Calculations on Rb2MnBr4 in Fmmm (-2% uniaxial strain along [001]) with HSE06 yield a total magnetic moment per atom of 0.00 μ_B/atom.